formula & system & method & remark & result \\
\hline
an isolated pair of neutral N and Pb atoms & lowest electronic state found, classical scattering by the repulsive part of the potential, N striking Pb at rest, by laboratory energy & scalar-relativistic r2SCAN & not checked against measurements & nuclear stopping cross-section εn at an incident energy of 107 eV 40.4 eV Å²; nuclear stopping cross-section εn at an incident energy of 320 eV 72.3 eV Å²; nuclear stopping cross-section εn at an incident energy of 1068 eV 122 eV Å²; nuclear stopping cross-section εn at an incident energy of 3203 eV 172 eV Å² \\
free pair of neutral neon and silicon atoms & lowest-energy state found, classical scattering from the repulsive branch, Si incident on Ne at rest, as a function of laboratory energy & scalar-relativistic r2SCAN & not checked against measurements & nuclear stopping cross-section εn at an incident energy of 239 eV 256 eV Å²; nuclear stopping cross-section εn at an incident energy of 718 eV 444 eV Å²; nuclear stopping cross-section εn at an incident energy of 2392 eV 604 eV Å²; nuclear stopping cross-section εn at an incident energy of 7175 eV 722 eV Å² \\
free pair of neutral boron and osmium atoms & lowest-energy state found, classical scattering from the repulsive branch, Os incident on B at rest, as a function of laboratory energy & scalar-relativistic r2SCAN & not checked against measurements & nuclear stopping cross-section εn at an incident energy of 1860 eV 472 eV Å²; nuclear stopping cross-section εn at an incident energy of 5579 eV 840 eV Å²; nuclear stopping cross-section εn at an incident energy of 18598 eV 1360 eV Å²; nuclear stopping cross-section εn at an incident energy of 55793 eV 1870 eV Å² \\
free pair of neutral magnesium and bromine atoms & lowest-energy state found, classical scattering from the repulsive branch, Mg incident on Br at rest, as a function of laboratory energy & scalar-relativistic r2SCAN & not checked against measurements; the basis may hold a barely bound electron too tightly & nuclear stopping cross-section εn at an incident energy of 391 eV 262 eV Å²; nuclear stopping cross-section εn at an incident energy of 1304 eV 435 eV Å²; nuclear stopping cross-section εn at an incident energy of 3913 eV 592 eV Å² \\
free pair of neutral nitrogen and arsenic atoms & lowest-energy state found, classical scattering from the repulsive branch, N incident on As at rest, as a function of laboratory energy & scalar-relativistic r2SCAN & not checked against measurements & nuclear stopping cross-section εn at an incident energy of 119 eV 75.5 eV Å²; nuclear stopping cross-section εn at an incident energy of 356 eV 129 eV Å²; nuclear stopping cross-section εn at an incident energy of 1187 eV 198 eV Å²; nuclear stopping cross-section εn at an incident energy of 3561 eV 260 eV Å² \\
free pair of neutral rubidium and silver atoms & lowest-energy state found, classical scattering from the repulsive branch, Ag incident on Rb at rest, as a function of laboratory energy & scalar-relativistic r2SCAN & not checked against measurements & nuclear stopping cross-section εn at an incident energy of 226 eV 536 eV Å²; nuclear stopping cross-section εn at an incident energy of 679 eV 1030 eV Å²; nuclear stopping cross-section εn at an incident energy of 2262 eV 1950 eV Å²; nuclear stopping cross-section εn at an incident energy of 6786 eV 3050 eV Å² \\
free pair of neutral lithium and technetium atoms & lowest-energy state found, classical scattering from the repulsive branch, Tc incident on Li at rest, as a function of laboratory energy & scalar-relativistic r2SCAN & not checked against measurements & nuclear stopping cross-section εn at an incident energy of 1511 eV 359 eV Å²; nuclear stopping cross-section εn at an incident energy of 4532 eV 568 eV Å²; nuclear stopping cross-section εn at an incident energy of 15108 eV 827 eV Å²; nuclear stopping cross-section εn at an incident energy of 45323 eV 951 eV Å² \\
free pair of neutral calcium and tellurium atoms & lowest-energy state found, classical scattering from the repulsive branch, Te incident on Ca at rest, as a function of laboratory energy & scalar-relativistic r2SCAN & not checked against measurements & nuclear stopping cross-section εn at an incident energy of 418 eV 751 eV Å²; nuclear stopping cross-section εn at an incident energy of 1255 eV 1330 eV Å²; nuclear stopping cross-section εn at an incident energy of 4184 eV 2210 eV Å²; nuclear stopping cross-section εn at an incident energy of 12551 eV 3300 eV Å² \\